Calculated properties

r2SCAN gives a vacancy of Sc next to interstitial H in cubic Sc2O3 (Ia-3) (charge -2, on the Sc site with 6 O at 2.08 to 2.16 Å) (remark: such values missed their lab check, which had only other elements) an initial-state Sc 2p core-level binding-energy shift relative to the perfect crystal (single atom 3.7 Å from the defect center, lower value of the 2 inequivalent sites at that distance) of -0.85 eV and an initial-state ΔEB(Sc 2p) w.r.t. perfect crystal (one atom at r = 3.7 Å from defect center, higher-valued of 2 site types at this r) of -0.70 eV.